Calculated properties

gaseous ZrCp(NH2)3⁻ (doublet, anion of: triamido(cyclopentadienyl)zirconium) was studied in ωB97X-D3(BJ) (remark: more diffuse functions might bind the anion more; the ion is at best metastable), where its smallest N–Zr–N bond angle equals 82 ° and its ∠(N–Zr–N)_max equals 112 °.
gaseous ZrCp(NH2)3⁺ (doublet, cation of: triamido(cyclopentadienyl)zirconium) was studied in ωB97X-D3(BJ), where its smallest N–Zr–N bond angle equals 104 ° and its ∠(N–Zr–N)_max equals 114 °.